Computed values

compound & space group & system & method & remark & result \\
\hline
KRbC2O2 & Cmcm & - & WC & - & mean electron mass 0.64 m_e \\
Sc3InGa2N6 & Amm2 & - & DD-RSH-CAM & - & calculated widest gap near the Fermi level 2.189 eV; calculated gap between filled and empty levels 2.189 eV \\
Zn2CoHf6 & P-62m & - & MACE-MPA-0 (machine-learned potential) & - & bulk modulus 107 GPa \\
Pt5NiAl9 & R3 & - & HSE12 & - & calculated band gap 0.00 eV \\
Bi2AcLi2Rb & C2/m & - & mBEEF & - & calculated band gap 0.93 eV \\
In2Ti4CO & P-3m1 & - & PBEsol & - & density of states within about 0.4 eV of the Fermi level 0.555 states/eV per atom \\
Mo4W5(1 0 0) surface & C2/m & 4.7 Å thick film & r2SCAN & - & calculated band gap 0.00 eV \\
Pt4V3Ta & Fmm2 & - & SevenNet-0 (machine-learned potential) & - & transverse speed of sound in a polycrystal 1.371 km/s; elastic Debye temperature 187.8 K \\
W3Mo2GeSi9 & Fmm2 & neutral Ge-on-W antisite (next to 3 Ge and 7 Si), 45-atom cell, from the pure elements & HSE06 & doubtful: it includes the strain energy of another functional's geometry & defect formation energy 5.80 eV \\
In4Bi3Sb & P-43m & - & PBEsol & - & energy of mixing from InSb and InBi in the F-43m structure 3.440 meV/atom \\
GeAs2Te4 & R-3m & substitutional vanadium on the Ge site, substitution level 1/4 & r²SCAN+rVV10 & doubtful & substitution energy -0.95 eV \\
ZnCd4S4Te & R3m & substitutional Au on the Cd site (AuCd) (site 4 of 4), substitution level 1/16 & r²SCAN+D4 & - & substitution energy 2.36 eV \\
Sc4GeO8 & C2/m & - & SevenNet-l3i5+D3(BJ) (machine-learned potential) & - & bulk modulus 124 GPa \\
MgLuAlO4 & R3m & - & HSE06 & - & calculated band gap 5.49 eV \\
Zn2La3 & I4/mmm & - & PET-MAD-S 1.6 (machine-learned potential) & - & energy of formation -0.25 eV/atom \\
ZnCd3Se2Te2 & Pm & neutral Te vacancy (VTe) (next to 2 Cd and 2 Zn), 32-atom supercell & r²SCAN+D3(BJ)-ATM & - & calculated widest gap near the Fermi level 1.481 eV; calculated gap between filled and empty levels 1.481 eV \\
HfCoGe & P-62c & Ni substituting for Co (next to 6 Ge and 3 Hf), 1 in 12 & LDA & - & density of states within about 0.4 eV of the Fermi level 0.433 states/eV per atom \\
ZrHf3N4 & P6_3/mmc & substitutional Bi on the Hf site (BiHf) (site 1 of 2), x_Bi = 16.7% & r2SCAN & - & mean distance from the doped site to its 6 nearest neighbours 2.962 Å; change in volume per atom 10.30 % \\
InTi3 & Pm-3m & neutral In-on-Ti antisite (InTi), 32-atom supercell & HISS & - & density of states within about 0.4 eV of the Fermi level 0.769 states/eV per atom \\
Zn4Cd4S5Te3 & P3m1 & neutral Te vacancy (VTe) (next to 4 Zn), 48-atom supercell & WC & - & calculated gap between filled and empty levels 0.000 eV \\
InPdPtCa(1 1 0) surface & F-43m & 4.7 Å thick film & HSE06 & - & calculated band gap 0.00 eV \\
Y2ScZn & P4mm & neutral C interstitial, 32-atom cell & N12 & - & density of states within about 0.4 eV of the Fermi level 1.236 states/eV per atom \\
In3Y10Te3 & P-62m & neutral In-on-Te antisite (InTe), 32-atom supercell & r2SCAN & - & mean outward shift of the defect site's first shell of neighbours -0.019 Å; largest shift of a host atom 0.076 Å \\
L21 Co2FeGe & - & substitutional Al on the Fe site (AlFe), substitution level 1/8 & r2SCAN & doubtful & spin polarisation near the Fermi level 41.77 % \\